DFT results

Crystal; Symmetry; Method; Remark; ΔE relative to the C2/m configuration [meV/atom]
KAgHgS2; P1; r²SCAN; doubtful: it includes the strain energy of another functional's geometry; 5.908
ScICl; P-1; MACE-MPA-0 (machine-learned potential); doubtful: it includes the strain energy of another functional's geometry; 0.638